{"formula": "monoclinic HfO2", "case": "tin-fluorine pair (Sn_Hf–F_O), charge 0, spin 1/2, on the O site with 3 Hf at a mean 2.08 Å, about C1 symmetry, nucleus: Sn with 5 O at 2.05 to 2.32 Å and 1 F at 2.34 Å, part of the defect and with the most spin", "xc": "DD-PBE0 on HSE06 geometries", "remark": "this charge is never the stable one; the isotropic part lacks core polarization", "a_iso(¹¹⁹Sn) [MHz]": -25301, "anisotropic ¹¹⁹Sn hyperfine coupling constant b (A∥ = a + 2b) [MHz]": -94.1}
{"formula": "tetragonal rutile SnO2", "case": "iridium incorporated on the tin sublattice, charge +1, spin 1, about D2h symmetry, nucleus: Sn with 6 O at 2.05 to 2.09 Å, 3.21 Å from the atom with the most spin, mean of 2 alike", "xc": "r2SCAN on HSE06 geometries", "remark": "the isotropic part lacks core polarization", "a_iso(¹¹⁹Sn) [MHz]": 85.8, "anisotropic ¹¹⁹Sn hyperfine coupling constant b (A∥ = a + 2b) [MHz]": 0.81}